Calculated properties

Sn solute at a symmetric Σ11 (113)/[1-10] tilt boundary in BCC Mo, 1.01 at/nm² of solute
functional: r2SCAN
remark: this method missed its lab check
strongest-binding-site segregation energy, relative to the most stable site in bulk Mo (negative if bound): -1.29 eV